Within r²SCAN, the (11-20) surface of Al2CS [R3m] (6.9 Å film) is found to have an electron affinity of 3.56 eV.
Within LDA, a sheet of 3R-WS2 [R3m] (3 layers) (remark: doubtful) is found to have an electron affinity of 3.98 eV.
The (11-20) surface of Ga2PSb [P3m1] (4.1 Å film) was studied in GGA-PBEsol, where its electron affinity equals 3.88 eV.
InCdScO4 (11-20) [R3m, No. 160] (film 8.5 angstroms in thickness) was studied in LDA, where its electron affinity equals 4.16 eV.